## intermetallic Sr$_{2}$AgBi (Pm$\bar{3}$m, No. 221)
MS2 results
remark: doubtful: it includes the strain energy of another functional's geometry
ΔE relative to the Fm$\bar{3}$m configuration: 71.42 meV per atom

## Ba$_{3}$CaGe$_{2}$O$_{8}$ (P$\bar{3}$m1, No. 164)
MS2 results
computed energy band gap: 4.76 eV

## IrPO$_{2}$F$_{6}$ (Cmmm, No. 65)
MS1 results
net spin moment: 0.20 μB/atom

## In$_{2}$GaAs$_{3}$ (indium gallium arsenide) (C2/m, No. 12), biaxial ε$_{∥}$ = +1%, (001) plane
SevenNet-0 (machine-learned potential) results
remark: doubtful: this method may have relaxed the cell to another structure than the given one
strain energy: 1.021 meV per atom
⟨σ$_{∥}$⟩ (tension positive): 0.668 GPa

## YSc$_{2}$InN$_{4}$ (yttrium scandium indium nitride) (Pmmm, No. 47)
optB88-vdW results
volume per atom: 12.8 Å3/atom

## BaSrY2O5 (P-1), P-1 order with 100% unlike pairs
DFT (PBEsol) results
E$_{f}$: -3.19 eV/atom

## C26H26S2 (P-1), at 1 GPa
mTASK results
remark: doubtful
hole eff. mass (directional harmonic avg.): 1.790 m0

## Ba$_{2}$AlP$_{2}$ (barium aluminum phosphide) (Cmc2$_{1}$, No. 36)
DFT (PBEsol) results
E$_{f}$: -0.89 eV/atom

## CH$_{6}$BF$_{4}$N$_{3}$ (R3m, No. 160), at 1 GPa
HSE06+D3 results
mean nearest-neighbour distance: 1.159 Å
shortest B–neighbor distance in the first coordination shell: 1.384 Å
longest B–neighbour distance in the first coordination sphere: 1.407 Å

## CuGa$_{2}$PSe$_{2}$ (I$\bar{4}$m2, No. 119)
DFT-LDA results
volume per atom: 20.6 Å3/atom

## CoIn$_{2}$TiO$_{6}$ (cobalt indium titanium oxide) (R3, No. 146)
CHGNet 0.3.0 (machine-learned potential) results
isotropic shear modulus μ (Hill approximation): 37.07 GPa
E$_{Hill}$: 98.27 GPa
elastic stiffness c11: 177.2 GPa
elastic stiffness c12: 101.4 GPa
elastic stiffness c13: 55.13 GPa
elastic stiffness c33: 111.5 GPa

## pyrochlore bismuth iridate
DFT (PBEsol) results
reflectivity at 589 nm: 16.01 %
real part of the complex refractive index at 589 nm: 2.250
optical constant k at λ = 589 nm: 0.393
real part of the complex refractive index at 193 nm: 1.699
optical constant k at λ = 193 nm: 1.639

## Y$_{4}$Au$_{4}$SiGe$_{3}$ (Cm, No. 8)
r2SCAN meta-GGA results
lattice parameter a: 16.82 Å
lattice constant b: 4.382 Å
lattice constant c: 7.597 Å
density: 9.234 g/cm^3
mean nearest-neighbour distance: 2.706 Å
cell angle beta (conventional cell): 116.8 deg

## Y5Se7 (C2/m)
r2SCAN meta-GGA results
E$_{f}$: -2.18 eV/atom

## gadolinium stannate (Gd$_{2}$Sn$_{2}$O$_{7}$) (C2/m, No. 12)
DFT (PBEsol) results
volume per atom: 16.4 Å3/atom

## Ca$_{3}$LuNP$_{2}$ (Immm, No. 71)
DFT (PBEsol) results
volume per atom: 21.1 Å3/atom

## intermetallic Ag$_{8}$Cu (P$\bar{3}$m1, No. 164)
SevenNet-l3i5 (machine-learned potential) results
remark: without LO-TO splitting
ω$_{max}$(Γ): 187 1/cm

## Zn$_{2}$LaBiO$_{6}$ (zinc lanthanum bismuth oxide) (R$\bar{3}$, No. 148), sheared by +1.8% between the [11$\bar{2}$0] and [1$\bar{1}$00] axes
r2SCAN meta-GGA results
strain energy: 0.843 meV per atom
stress in shear: 1.049 GPa

## Y$_{6}$WSe$_{12}$ (yttrium tungsten selenide) (R$\bar{3}$, No. 148)
r2SCAN meta-GGA results
hole eff. mass (directional harmonic avg.): 0.462 m0

## intermetallic RuNiAl$_{2}$ (P4/mmm, No. 123)
SevenNet-0 (machine-learned potential) results
K$_{0}$: 220 GPa

## TaMoFe4 (P-3m1), -1.2% biaxial strain in the (0001) plane
r2SCAN meta-GGA results
net spin moment: 1.28 μB/atom

## La$_{3}$RhS$_{2}$ (lanthanum rhodium sulfide) (I4/mmm, No. 139)
DFT (PBEsol) results
remark: doubtful
electronic density of states near the Fermi level (within about 0.2 eV): 0.815 states/eV per atom

## Pt3PdSe8 (R-3m)
GFN1-xTB (tight binding) results
electronic density of states near the Fermi level (within about 0.4 eV): 0.200 states/eV per atom

## Rh3Te4 (C2/m)
r²SCAN-L results
remark: doubtful: it includes the strain energy of another functional's geometry
E$_{f}$: -0.38 eV/atom